Li5Sc2Cu5Al3 (P3m1) was studied in DFT (PBE), where its volume equals 15.4 Å³ per atom.
ScNbNi2Sn2 (R3m) was studied in DFT (r2SCAN), where its density equals 7.44 g/cm³, its cohesive energy equals 4.90 eV/atom and its states at Fermi level equals 0.372 per eV per atom.
Within DFT (r2SCAN), Li3Ni2In3 (I-42d) is found to have a density of 6.48 g/cm³, an energy above competing phases of 38 meV/atom, a cohesive energy of 2.91 eV/atom and a states at Fermi level of 0.37 per eV per atom.
NiSiS (P2_13) was studied in DFT (PBE), where its net magnetic moment equals 0.00 μB per atom.
Within DFT (PBE), Cr4SiS8 (F-43m) is found to have a volume of 15.9 Å³ per atom.
Within r²SCAN+U, CsFeVO4 (C2) is found to have a net magnetic moment of 0.00 μB per atom.
Within r²SCANh, InAlS3 (R-3) is found to have a computed least direct gap of 2.91 eV and a density of 4.05 g/cm³.
Al(CO3)(OH) (Cc) was studied in hybrid DFT (HSE06), where its volume equals 11.0 Å³ per atom.